Li2O2 (space group C2/m), (001) surface, ending in Li over O by r²SCAN => computed forbidden gap width at the crystal surface 3.28 eV
Ag$_{2}$O$_{3}$ (disilver trioxide) (space group Fdd2, No. 43), (010) face, terminated by O over Ag by r²SCAN => computed forbidden gap width at the crystal surface 0.44 eV